Within r2SCAN+rVV10, orthorhombic Hf<sub>4</sub>AlN<sub>2</sub> (Cmcm) is found to have a bulk modulus B of 188 GPa.

Na6Pt2O (Fm-3m) was studied in DFT-r2SCAN, where its bulk modulus B equals 26 GPa.

melilite-type Y<sub>2</sub>Be<sub>2</sub>SiO<sub>7</sub> was studied in DFT-r2SCAN, where its bulk modulus B equals 173 GPa.

Within r2SCAN+rVV10, Pt2PbBi (P-6m2) is found to have a bulk modulus B of 118 GPa.

Within DFT-r2SCAN, monoclinic Cu<sub>2</sub>SnS<sub>3</sub> is found to have a bulk modulus B of 75 GPa.

Within DFT-r2SCAN, orthorhombic Nb<sub>3</sub>MoN<sub>6</sub> (Pmc2<sub>1</sub>) is found to have a bulk modulus B of 330 GPa.

tetragonal LaMgAlSiN<sub>4</sub> (I-4) was studied in DFT-r2SCAN, where its bulk modulus B equals 153 GPa.

orthorhombic SmBr<sub>3</sub> (Cmcm) was studied in r2SCAN+rVV10, where its bulk modulus B equals 27 GPa.

monoclinic HgZnGa<sub>2</sub>As<sub>2</sub>Se<sub>2</sub> (Pm) was studied in r2SCAN+rVV10, where its bulk modulus B equals 66 GPa.

Within r2SCAN+rVV10, hexagonal ordered Ga<sub>0.5</sub>Al<sub>0.5</sub>Te (P6<sub>3</sub>mc) is found to have a bulk modulus B of 26 GPa.

tetragonal La<sub>2</sub>Zn<sub>2</sub>O<sub>2</sub>Te<sub>2</sub>Se (I-4m2) was studied in DFT-r2SCAN, where its bulk modulus B equals 65 GPa.

Within DFT-r2SCAN, LaAg3O4 (Pm-3n) is found to have a bulk modulus B of 138 GPa.